Calculated properties

[r2SCAN-L] rhombohedral Sn₃Si₁₃ (space group R3m) (remark: doubtful: it includes the strain energy of another functional's geometry): formation energy per atom = 0.1 eV atom⁻¹
[LAK] orthorhombic TaNb₃Pt₈ (space group Immm) (remark: doubtful: it includes the strain energy of another functional's geometry): formation energy per atom = -0.8 eV atom⁻¹
[PET-OMAD-S (machine-learned potential)] orthorhombic Nb₃Mo₅ (space group Imm2): formation energy per atom = -0.1 eV atom⁻¹
[PET-OMAD-S (machine-learned potential)] orthorhombic InAlS₂ (space group Pnma) (remark: doubtful: it includes the strain energy of another functional's geometry): formation energy per atom = -0.7 eV atom⁻¹
[HSE06] trigonal Fr₂HfF₆ (space group P3̄m1): formation energy per atom = -3.6 eV atom⁻¹
[r²SCAN] orthorhombic TiNi₂ (space group Immm): formation energy per atom = -0.4 eV atom⁻¹
[PBEsol] trigonal Cd₃Zn₃S₂Se₄ (space group P3m1): formation energy per atom = -0.6 eV atom⁻¹
[PBEsol] tetragonal Fe₂NiAl₃ (space group P4/mmm): formation energy per atom = -0.5 eV atom⁻¹
[SevenNet-l3i5 (machine-learned potential)] monoclinic Ca₂LaLuCu₂Se₆ (space group Pm): formation energy per atom = -1.5 eV atom⁻¹
[PBEsol] tetragonal Au₅Li₄ (space group I4/mmm): formation energy per atom = -0.4 eV atom⁻¹
[r²SCAN] orthorhombic SrNi₂Ga₅ (space group Immm): formation energy per atom = -0.5 eV atom⁻¹
[PET-MAD-S 1.6 (machine-learned potential)] orthorhombic ZrRuSi (space group Ima2): formation energy per atom = -1.0 eV atom⁻¹